crystal; symmetry; functional; result
NaSbF6; Fm-3m; r²SCAN, harmonic; "r2SCAN-calculated lowest optical vibrational frequency at Γ (minus sign for imaginary modes) -31 cm-1; maximum Γ-point phonon frequency ω_max (r²SCAN, no non-analytic term correction) 654 cm-1; minimum r2SCAN phonon frequency at cell-doubling zone-boundary points (negative if imaginary) -31 cm-1; frequency of the leading phonon instability in r²SCAN (negative, 0 if no mode is unstable) -31 cm-1; highest lattice vibrational frequency from the r2SCAN meta-GGA 698 cm-1"
LiIr2Si; Fm-3m; r²SCAN, harmonic; "r2SCAN-calculated lowest optical vibrational frequency at Γ (minus sign for imaginary modes) 177 cm-1; maximum Γ-point phonon frequency ω_max (r²SCAN, no non-analytic term correction) 529 cm-1; minimum r2SCAN phonon frequency at cell-doubling zone-boundary points (negative if imaginary) 113 cm-1; frequency of the leading phonon instability in r²SCAN (negative, 0 if no mode is unstable) 0 cm-1; highest lattice vibrational frequency from the r2SCAN meta-GGA 538 cm-1; avg. phonon freq. (DFT, r2SCAN) 282 cm-1"
Cd3SiO5; P-43m; r²SCAN, harmonic; "r2SCAN-calculated lowest optical vibrational frequency at Γ (minus sign for imaginary modes) 90 cm-1; maximum Γ-point phonon frequency ω_max (r²SCAN, no non-analytic term correction) 938 cm-1; minimum r2SCAN phonon frequency at cell-doubling zone-boundary points (negative if imaginary) -24 cm-1; frequency of the leading phonon instability in r²SCAN (negative, 0 if no mode is unstable) -24 cm-1; highest lattice vibrational frequency from the r2SCAN meta-GGA 990 cm-1"
Fe4Pt; I4/m; r²SCAN, harmonic; "r2SCAN-calculated lowest optical vibrational frequency at Γ (minus sign for imaginary modes) 150 cm-1; maximum Γ-point phonon frequency ω_max (r²SCAN, no non-analytic term correction) 287 cm-1; minimum r2SCAN phonon frequency at cell-doubling zone-boundary points (negative if imaginary) 74 cm-1; frequency of the leading phonon instability in r²SCAN (negative, 0 if no mode is unstable) 0 cm-1; highest lattice vibrational frequency from the r2SCAN meta-GGA 297 cm-1; avg. phonon freq. (DFT, r2SCAN) 201 cm-1"
Ba2YTaO6; I4/m; r²SCAN, harmonic; "r2SCAN-calculated lowest optical vibrational frequency at Γ (minus sign for imaginary modes) 22 cm-1; maximum Γ-point phonon frequency ω_max (r²SCAN, no non-analytic term correction) 815 cm-1; minimum r2SCAN phonon frequency at cell-doubling zone-boundary points (negative if imaginary) 60 cm-1; frequency of the leading phonon instability in r²SCAN (negative, 0 if no mode is unstable) 0 cm-1; highest lattice vibrational frequency from the r2SCAN meta-GGA 815 cm-1; avg. phonon freq. (DFT, r2SCAN) 280 cm-1"
Ti2LuN; Cmmm; r²SCAN, harmonic; "r2SCAN-calculated lowest optical vibrational frequency at Γ (minus sign for imaginary modes) 150 cm-1; maximum Γ-point phonon frequency ω_max (r²SCAN, no non-analytic term correction) 567 cm-1; minimum r2SCAN phonon frequency at cell-doubling zone-boundary points (negative if imaginary) 67 cm-1; frequency of the leading phonon instability in r²SCAN (negative, 0 if no mode is unstable) 0 cm-1; highest lattice vibrational frequency from the r2SCAN meta-GGA 572 cm-1; avg. phonon freq. (DFT, r2SCAN) 267 cm-1"
γ-Nb5Si3; -; r²SCAN, harmonic; "r2SCAN-calculated lowest optical vibrational frequency at Γ (minus sign for imaginary modes) 31 cm-1; maximum Γ-point phonon frequency ω_max (r²SCAN, no non-analytic term correction) 436 cm-1; minimum r2SCAN phonon frequency at cell-doubling zone-boundary points (negative if imaginary) -26 cm-1; frequency of the leading phonon instability in r²SCAN (negative, 0 if no mode is unstable) -26 cm-1; highest lattice vibrational frequency from the r2SCAN meta-GGA 437 cm-1"
InRuLa3; P63/mmc; r²SCAN, harmonic; "r2SCAN-calculated lowest optical vibrational frequency at Γ (minus sign for imaginary modes) 13 cm-1; maximum Γ-point phonon frequency ω_max (r²SCAN, no non-analytic term correction) 160 cm-1; minimum r2SCAN phonon frequency at cell-doubling zone-boundary points (negative if imaginary) 17 cm-1; frequency of the leading phonon instability in r²SCAN (negative, 0 if no mode is unstable) 0 cm-1; highest lattice vibrational frequency from the r2SCAN meta-GGA 160 cm-1; avg. phonon freq. (DFT, r2SCAN) 82 cm-1"
Bi2Sr4O; I4/mmm; r²SCAN, harmonic; "r2SCAN-calculated lowest optical vibrational frequency at Γ (minus sign for imaginary modes) -48 cm-1; maximum Γ-point phonon frequency ω_max (r²SCAN, no non-analytic term correction) 278 cm-1; minimum r2SCAN phonon frequency at cell-doubling zone-boundary points (negative if imaginary) -52 cm-1; frequency of the leading phonon instability in r²SCAN (negative, 0 if no mode is unstable) -52 cm-1; highest lattice vibrational frequency from the r2SCAN meta-GGA 378 cm-1"
GdMgNi4; F-43m; r²SCAN, harmonic; "r2SCAN-calculated lowest optical vibrational frequency at Γ (minus sign for imaginary modes) 136 cm-1; maximum Γ-point phonon frequency ω_max (r²SCAN, no non-analytic term correction) 293 cm-1; minimum r2SCAN phonon frequency at cell-doubling zone-boundary points (negative if imaginary) 80 cm-1; frequency of the leading phonon instability in r²SCAN (negative, 0 if no mode is unstable) 0 cm-1; highest lattice vibrational frequency from the r2SCAN meta-GGA 293 cm-1; avg. phonon freq. (DFT, r2SCAN) 178 cm-1"
NiKH3; P63/mmc; harmonic phonons (r²SCAN, with PBEsol+U's Born charges); "r2SCAN-calculated lowest optical vibrational frequency at Γ (minus sign for imaginary modes) 74 cm-1; maximum Γ-point phonon frequency ω_max (r²SCAN, no non-analytic term correction) 1348 cm-1; minimum r2SCAN phonon frequency at cell-doubling zone-boundary points (negative if imaginary) 44 cm-1; frequency of the leading phonon instability in r²SCAN (negative, 0 if no mode is unstable) 0 cm-1; highest lattice vibrational frequency from the r2SCAN meta-GGA 1348 cm-1; avg. phonon freq. (DFT, r2SCAN) 670 cm-1"
SrBa2TeO6; R-3; r²SCAN, harmonic; "r2SCAN-calculated lowest optical vibrational frequency at Γ (minus sign for imaginary modes) 35 cm-1; maximum Γ-point phonon frequency ω_max (r²SCAN, no non-analytic term correction) 727 cm-1; minimum r2SCAN phonon frequency at cell-doubling zone-boundary points (negative if imaginary) 52 cm-1; frequency of the leading phonon instability in r²SCAN (negative, 0 if no mode is unstable) 0 cm-1; highest lattice vibrational frequency from the r2SCAN meta-GGA 727 cm-1; avg. phonon freq. (DFT, r2SCAN) 296 cm-1"
CsCl-type PdMg; -; r²SCAN, harmonic; "r2SCAN-calculated lowest optical vibrational frequency at Γ (minus sign for imaginary modes) 243 cm-1; maximum Γ-point phonon frequency ω_max (r²SCAN, no non-analytic term correction) 243 cm-1; minimum r2SCAN phonon frequency at cell-doubling zone-boundary points (negative if imaginary) 80 cm-1; frequency of the leading phonon instability in r²SCAN (negative, 0 if no mode is unstable) 0 cm-1; highest lattice vibrational frequency from the r2SCAN meta-GGA 315 cm-1; avg. phonon freq. (DFT, r2SCAN) 181 cm-1"
Fe13Ge3; Pm-3m; r²SCAN, harmonic; "r2SCAN-calculated lowest optical vibrational frequency at Γ (minus sign for imaginary modes) 93 cm-1; maximum Γ-point phonon frequency ω_max (r²SCAN, no non-analytic term correction) 302 cm-1; minimum r2SCAN phonon frequency at cell-doubling zone-boundary points (negative if imaginary) 47 cm-1; frequency of the leading phonon instability in r²SCAN (negative, 0 if no mode is unstable) 0 cm-1; highest lattice vibrational frequency from the r2SCAN meta-GGA 302 cm-1; avg. phonon freq. (DFT, r2SCAN) 200 cm-1"
Sc2RbF7; Cmmm; r²SCAN+rVV10, harmonic; "r2SCAN-calculated lowest optical vibrational frequency at Γ (minus sign for imaginary modes) 71 cm-1; maximum Γ-point phonon frequency ω_max (r²SCAN, no non-analytic term correction) 541 cm-1; minimum r2SCAN phonon frequency at cell-doubling zone-boundary points (negative if imaginary) -21 cm-1; frequency of the leading phonon instability in r²SCAN (negative, 0 if no mode is unstable) -21 cm-1; highest lattice vibrational frequency from the r2SCAN meta-GGA 634 cm-1"
ScPd3Sn; Cmcm; r²SCAN, harmonic; "r2SCAN-calculated lowest optical vibrational frequency at Γ (minus sign for imaginary modes) -25 cm-1; maximum Γ-point phonon frequency ω_max (r²SCAN, no non-analytic term correction) 222 cm-1; minimum r2SCAN phonon frequency at cell-doubling zone-boundary points (negative if imaginary) -26 cm-1; frequency of the leading phonon instability in r²SCAN (negative, 0 if no mode is unstable) -26 cm-1; highest lattice vibrational frequency from the r2SCAN meta-GGA 233 cm-1"
cotunnite-type CaH2; Pnma; r²SCAN, harmonic; "r2SCAN-calculated lowest optical vibrational frequency at Γ (minus sign for imaginary modes) 122 cm-1; maximum Γ-point phonon frequency ω_max (r²SCAN, no non-analytic term correction) 1168 cm-1; minimum r2SCAN phonon frequency at cell-doubling zone-boundary points (negative if imaginary) 86 cm-1; frequency of the leading phonon instability in r²SCAN (negative, 0 if no mode is unstable) 0 cm-1; highest lattice vibrational frequency from the r2SCAN meta-GGA 1204 cm-1; avg. phonon freq. (DFT, r2SCAN) 647 cm-1"
CuLaSi; P63/mmc; r²SCAN, harmonic; "r2SCAN-calculated lowest optical vibrational frequency at Γ (minus sign for imaginary modes) 81 cm-1; maximum Γ-point phonon frequency ω_max (r²SCAN, no non-analytic term correction) 282 cm-1; minimum r2SCAN phonon frequency at cell-doubling zone-boundary points (negative if imaginary) 52 cm-1; frequency of the leading phonon instability in r²SCAN (negative, 0 if no mode is unstable) 0 cm-1; highest lattice vibrational frequency from the r2SCAN meta-GGA 314 cm-1; avg. phonon freq. (DFT, r2SCAN) 160 cm-1"
Al3Dy; P63/mmc; r²SCAN, harmonic; "r2SCAN-calculated lowest optical vibrational frequency at Γ (minus sign for imaginary modes) 95 cm-1; maximum Γ-point phonon frequency ω_max (r²SCAN, no non-analytic term correction) 309 cm-1; minimum r2SCAN phonon frequency at cell-doubling zone-boundary points (negative if imaginary) 63 cm-1; frequency of the leading phonon instability in r²SCAN (negative, 0 if no mode is unstable) 0 cm-1; highest lattice vibrational frequency from the r2SCAN meta-GGA 309 cm-1; avg. phonon freq. (DFT, r2SCAN) 209 cm-1"